Calculations on HgZn3S4 (P3m1) (-2% biaxial strain in the (0001) plane) with HSE06 yield a computed band gap of 1.8 eV.
Calculations on CuIn3Sb3 (Fmm2) with GGA-PBEsol yield a volume of 24 Å³/atom.